DFT results

Q: What does DD-RSH-CAM with spin-orbit coupling give for AlAsGa$_2$Se$_3$ in P1, #1?
A: The theoretical band-gap energy is 2.2 eV.